fluorite calcium fluoride, Au in an interstitial position (Auᵢ) / r2SCAN with HSE06 band edges (remark: a lower state may be missing; the guest may have taken a host atom's site; a further charge may be stable; the carriers may be the host's own; a charge may not be stable) / max. stable charge state q: 3 e
a shorted capacitor of wurtzite Al0.67Sc0.33N (0001) between Ti-ended TiN(111) electrodes, 8 cation planes thick, ordered alloy with zigzag chains of the rarer cation, rock-salt TiN strained to fit the film, abrupt single-domain model, with Ta in place of the metal of the electrode's first plane at its top interface / LDA on r2SCAN+rVV10 geometries (remark: not checked against measurements; the electrode is strained by up to 5.6%; an electrode reconstructed; such voltages were far off in lab checks, mostly with the wrong sign) / built-in voltage Vbi (top minus bottom electron barrier, D = 0): -0.04 V
a-InGaZnO (In:Ga:Zn = 3:2:1), 36 In atoms, quenched structure 8, no defects / HSE06 on r2SCAN geometries (remark: such values missed their lab check, which had only other elements; a learned potential made the glass) / mean absolute ¹¹⁵In NQCC (C_Q) over all In nuclei: 232 MHz / magnitude of the ¹¹⁵In quadrupole coupling constant C_Q averaged over the 14 atoms with 5 O nearest neighbors: 238 MHz / magnitude of the ¹¹⁵In quadrupole coupling constant C_Q averaged over the 21 atoms with 6 O nearest neighbors: 218 MHz
gaseous Co(EtCp), name: (ethylcyclopentadienyl)cobalt / binary-encounter-Bethe (BEB) theory on Hartree-Fock orbitals with an ωB97M-V threshold (remark: not checked against measurements) / total electron-impact ionization cross section at 8 eV: 0.264 Å²